Calculated properties

Calculations on a freestanding (010)-oriented monoclinic Hf0.5Zr0.5O2 (P21/c) thin film with a thickness of 6 cation layers (Hf and Zr in alternate planes, at +3% biaxial strain, bare) with HSE06 on r2SCAN+rVV10 geometries (remark: not checked against measurements) yield an abs(E_vac(top face) − E_vac(bottom face)) of 0.01 eV.